Calculations on Te3SeO8 (C2) with DFT-PBEsol yield a static dielectric constant of 38.5.

Calculations on trigonal YSc2Ag3S6 (P31m, No. 157) with DFT-PBEsol yield a static dielectric constant of 19.9.

With DFT-PBEsol, we obtain for monoclinic ordered KHf0.5Zr0.5O3 (Cm, No. 8) a static dielectric constant of 12.4.

Calculations on orthorhombic ordered CsNa0.5Li0.5Te0.25Se0.75 (Fmm2, No. 42) with DFT-PBEsol yield a static dielectric constant of 11.3.

With DFT-PBEsol, we obtain for tetragonal LiCu2TaS4 (P-42m, No. 111) a static dielectric constant of 5.6.

With DFT-PBEsol, we obtain for tetragonal MgBeSn2P4 (I-4, No. 82) (remark: doubtful) a static dielectric constant of 13.0.

Calculations on monoclinic K5RbBr6 (Cm, No. 8) with r2SCAN+D4 yield a static dielectric constant of 4.8.

With DFT-PBEsol, we obtain for CdZn3STe3 (Amm2) (remark: doubtful) a static dielectric constant of 11.6.

With DFT-PBEsol, we obtain for RbKGe2H6 (Pm) a static dielectric constant of 7.4.

With DFT-PBEsol, we obtain for monoclinic Ba2SrZn3O6 (C2, No. 5) a static dielectric constant of 14.5.

With DFT-PBEsol, we obtain for tetragonal Al2TeSe4 (I4/m, No. 87) a static dielectric constant of 16.9.

Calculations on tetragonal Sr2AsBr (I4_1/amd, No. 141) with SOGGA (remark: doubtful) yield a static dielectric constant of 13.5.

Calculations on tetragonal ScSiGeTaO8 (I-4m2, No. 119) with DFT-PBEsol yield a static dielectric constant of 15.4.

With DFT-PBEsol, we obtain for monoclinic Mg6STe3Se2 (C2/m, No. 12) (remark: doubtful) a static dielectric constant of 31.8.

Calculations on cubic zinc telluride (F-43m, No. 216) with DFT-PBEsol (remark: doubtful) yield a static dielectric constant of 11.4. Measurements on it find a static permittivity of 10.1 (zincblende, single crystal, clamped).

With DFT-PBEsol, we obtain for IrBiP (P21/c) (remark: doubtful) a static dielectric constant of 46.0.